First-principles data

formula, system, method, remark, O 1s core-level binding energy shift relative to the O average in the defect-free film [eV]
amorphous InGaZnO4 of low density (4.75 g/cm³), "O atom (of a hydroxyl; neighbours In at 2.13 Å (which has 5 O), In at 2.14 Å (6 O); H at 0.965 Å; 0.96 Å from the defect) at interstitial H (charge +1; as a hydroxyl; nearest metals In at 2.6 Å, In at 2.7 Å, Zn at 3.0 Å, Zn at 3.6 Å and Zn at 3.8 Å)", LAK ΔSCF on r2SCAN geometries, "a learned potential made the glass; without the cell's charged background, about 0.2 eV higher per unit of positive charge", 2.11